First-principles data

With ωB97X-D3(BJ), we obtain for gaseous SiH2FCl⁺ (doublet, cation of: chlorofluorosilane) a ∠(Cl–Si–H)_max of 118 °, a smallest angle between Si–F and Si–H bonds at the same Si atom of 111 °, a ∠(F–Si–H)_max of 117 ° and a ∠H–Si–H of 114 °.